- gas-phase dissociation Zn(OH)(Me-amd)⁻ → Zn(Me-amd) + OH⁻, Me-amd: N,N'-dimethylacetamidinato: ωB97M-V//ωB97X-D3(BJ) (remark: not checked against measurements; the ion is at best metastable; a dipole-bound anion wouldn't show in this basis) dissociation energy at 0 K 2.27 eV